First-principles data

Compound, Space group, Method, Remark, Result, lab value
Cu2CdGeTe2Se2, #42, r2SCAN+rVV10, "may be too low, without LO-TO splitting", high-frequency edge of the phonon DOS 253 cm-1, -
Sr2LaIrO6, P21/c, r2SCAN meta-GGA, "has imaginary modes; may be too low, without LO-TO splitting", high-frequency edge of the phonon DOS 721 cm-1, -
Sm3BeCrS7, #173, r2SCAN meta-GGA, -, high-frequency edge of the phonon DOS 550 cm-1; highest long-wavelength LO phonon frequency ωLO 540 cm-1; average phonon wavenumber 227 cm-1; equivalent Debye temperature for the first phonon frequency moment 435 K; largest phonon band gap 144 cm-1; zero-point energy correction 42.2 meV atom⁻¹, -
ZnInGaSe2S2, C2, r2SCAN meta-GGA, -, high-frequency edge of the phonon DOS 354 cm-1; highest long-wavelength LO phonon frequency ωLO 354 cm-1; average phonon wavenumber 180 cm-1; equivalent Debye temperature for the first phonon frequency moment 346 K; largest phonon band gap 26 cm-1; zero-point energy correction 33.6 meV atom⁻¹, -
Sc3GaO, #221, r2SCAN meta-GGA, -, "high-frequency edge of the phonon DOS 518 cm-1; average phonon wavenumber 241 cm-1; equivalent Debye temperature for the first phonon frequency moment 461 K; largest phonon band gap 86 cm-1; zero-point energy correction 44.7 meV atom⁻¹; constant-volume specific heat (Cv, 298 K) 0.496 J g⁻¹ K⁻¹", -
Rb2AgBrF8, Immm, r2SCAN meta-GGA, -, high-frequency edge of the phonon DOS 623 cm-1; highest long-wavelength LO phonon frequency ωLO 623 cm-1; average phonon wavenumber 220 cm-1; equivalent Debye temperature for the first phonon frequency moment 422 K; largest phonon band gap 64 cm-1; zero-point energy correction 40.9 meV atom⁻¹, -
zinc-blende BP, F-43m, r2SCAN meta-GGA, -, high-frequency edge of the phonon DOS 822 cm-1; highest long-wavelength LO phonon frequency ωLO 822 cm-1; average phonon wavenumber 551 cm-1; equivalent Debye temperature for the first phonon frequency moment 1057 K; largest phonon band gap 133 cm-1; zero-point energy correction 102.5 meV atom⁻¹, "zone-centre LO phonon = 828.9 cm⁻¹ (zincblende, 298 K, Raman scattering), Debye temperature = 985 K"
Cu2MnSiS4, #31, r2SCAN meta-GGA, -, high-frequency edge of the phonon DOS 536 cm-1; highest long-wavelength LO phonon frequency ωLO 533 cm-1; average phonon wavenumber 235 cm-1; equivalent Debye temperature for the first phonon frequency moment 451 K; largest phonon band gap 103 cm-1; zero-point energy correction 43.8 meV atom⁻¹, -